DFT results

HSE06 gives Ga2In2Ba [I4/mmm] (under biaxial strain of +1.2% in the (110) plane) a lowest optical phonon at the zone centre (negative if imaginary) of 26.02 cm⁻¹.